As measured, ZnS0.5Te0.5 (alloy) has a band gap of 2.36 eV. According to HSE06@PBE, rhombohedral ordered ZnS0.5Te0.5 in No. 160 has a computed bandgap energy of 1.1 eV.

According to SevenNet-l3i5 (machine-learned potential), orthorhombic WHf2VO8 in No. 21 has a frequency of the highest optical mode at Γ in the computed cell of 745.4 cm⁻¹.

At the HSE level, a two-dimensional structure of ordered Sb2Se1.5Te1.5 shows a computed largest gap near EF of 0.949 eV and a computed energy separation between the highest filled and lowest empty states of 0.949 eV.

At the SevenNet-0 (machine-learned potential) level, I substituting for Se in Se in P3121 (under -1% of biaxial strain in the (0001) plane, 1 in 27) shows an energy of substitution of 0.0 eV.

According to GGA-PBEsol, trigonal PtCrSb2 in No. 164 has a lowest ω_opt(Γ) (< 0 if imaginary) of 108.4 cm⁻¹.

When ZrSSe (P-3m1) is measured, the band gap is 1.46 eV (single crystal, n-type, approximate). At the r²SCAN level, orthorhombic ZrSSe in No. 74 shows a computed largest gap near EF of 0.355 eV and a computed energy separation between the highest filled and lowest empty states of 0.355 eV.

At the r²SCAN level, a neutral missing Te atom (v_Te) (site 3 of 6) in a sheet of ordered MoS0.25Se0.25Te1.5 (relative to the pure elements, supercell of 24 atoms) (remark: doubtful: it includes the strain energy of another functional's geometry) shows a formation enthalpy of 1.4 eV.

According to r²SCAN, orthorhombic Cs2Pt3S2Se2 in No. 42 has a harmonic mean of the directional hole effective masses of 1.010 mₑ.

As measured, TiB2 (P6/mmm) has a work function of 3.88 eV (thermionic constant term, thermionic emission). At the DFT-LDA level, the (11-20) surface of AlB2-type TiB2 in P6/mmm (10.6 Å film) shows an electron work function of 4.8 eV.

At the PET-OMAD-S (machine-learned potential) level, trigonal ordered HgS0.5Se0.5 in No. 156 shows a second-order elastic constant C44 of 11.94 GPa, a polycrystalline Poisson's ratio ν (Hill average) of 0.382, a polycrystalline longitudinal elastic wave velocity vl of 3.020 km s⁻¹, a polycrystalline transverse sound velocity of 1.318 km s⁻¹ and a Debye temperature from elastic constants of 147.6 K.

At the RPBE+D3 level, SrAg2Si2 in I4/mmm shows a near-Fermi-level density of states (DOS, window half-width ≈ 0.4 eV) of 0.306 states/eV per atom.

According to DFT-LDA, a two-dimensional structure of GeS2 (germanium disulphide) has a conduction band minimum below the vacuum level of 4.3 eV.